HSE06 hybrid DFT gives N6V5Zr (P-3m1) (lattice fixed to that of ZrTi5N6) a computed energy gap of 0.00 eV. HSE06 hybrid DFT gives H6IrK2Na (Fm-3m) a computed energy gap of 3.84 eV. rSCAN gives InLaO3 (Imma) a computed energy gap of 3.38 eV. HSE06 hybrid DFT predicts that Br4CaCl2Li2Mg (P1) (+2% strain along [010], no Poisson relaxation) has a computed energy gap of 5.74 eV. DFT-LDA predicts that As2GaInO8 (P-1) has a computed energy gap of 0.66 eV. Experiment gives CaSnO3 (perovskite, Pnma) an optical gap of 4.44 eV. HSE06 hybrid DFT predicts that cubic perovskite CaSnO3 (Pm-3m) has a computed energy gap of 3.58 eV. HSE06 hybrid DFT predicts that CrNiV4 (P4/mmm) has a computed energy gap of 0.00 eV. HSE06 hybrid DFT gives InAl3As2Sb2 (R3m) (on the lattice of InAl3P2Sb2) a computed energy gap of 1.34 eV. HSE06 hybrid DFT gives Pd3Pt5B4 (Cm) a computed energy gap of 0.00 eV. HSE06 hybrid DFT predicts that Zr3S2Se4 (P-3m1) has a computed energy gap of 1.01 eV. M08-HX gives Al2GaN4Sc (P4mm) (pressure: 6 GPa) a computed energy gap of 4.66 eV. MS-PBEl gives S3Se3Sn2V (R3) ((0001) in-plane biaxial strain of +1.2%) a computed energy gap of 0.00 eV. HSE06 hybrid DFT gives AgAu4Ba2Bi3 (P-4m2) a computed energy gap of 0.00 eV. MN12-SX gives N6Sr (Fddd) (pressure: 5 GPa) a computed energy gap of 5.09 eV. Experiment gives (In0.25Ga0.75)2O3 (alloy) a band gap of 4.55 eV (film). HSE06 hybrid DFT predicts that Ga3InO6 (R-3) (lattice fixed to that of InAl3O6) has a computed energy gap of 4.77 eV. HSE06 hybrid DFT predicts that Ni2PdTl (P4/mmm) has a computed energy gap of 0.00 eV.